Computed values

At the MACE-MPA-0 (machine-learned potential) level, N on the O site (N_O) in InPtBa2O6 (space group Fm-3m, no. 225) (on 1 of 24 sublattice sites) shows a substitution energy of 3.96 eV.